Computed values

With r2SCAN+rVV10, we obtain for a freestanding sheet of CuCrBr4 (P2/m) (1 layer) a work function of 5.2 eV. With RPBE, we obtain for the (001) facet of ordered Zr0.5Ti0.5O2 (P21) (15.4 Å film) an ionization energy of 3.9 eV. With DFT (PBE), we obtain for the (10-10) facet of WTiC2 (R-3m) (3.5 Å film) a surface energy of 2.6 J/m². With DFT (PBE), we obtain for NaLiS2 (P3m1) a lattice constant a of 4.227 Å and a lattice constant c of 20.52 Å. With MACE-MPA-0 (machine-learned potential), we obtain for SrMgO2 (Pnma) a volume of 14 Å³ per atom. Calculations on the (010) facet of monoclinic zirconium oxide (P21/c) (10.4 Å film) with PET-MAD-S 1.6 (machine-learned potential) yield a surface energy of 2.6 J/m². Experiment gives ZrO2 (monoclinic, P21/c) a mean surface energy of 1.9 J/m² (surface enthalpy, derived from calorimetric data). Calculations on Zn3S2Se (P21) with DFT (PBEsol) yield a calculated widest gap near the Fermi level of 1.762 eV and a calculated gap between filled and empty levels of 1.762 eV. Calculations on the (100) surface of rutile GeO2 (P42/mnm) (6.6 Å film) with PBE+D3(BJ) yield an electron affinity of 6.0 eV.